1. GaAl2As3 (gallium aluminum arsenide) (P3m1, No. 156), (11-20) face, 4.0 Å film: DFT-LDA EA 3.8 eV
2. AgP2BiS6, Pb substituting for P (site 1 of 2) in a sheet, 1 in 6: HSE EA 6.3 eV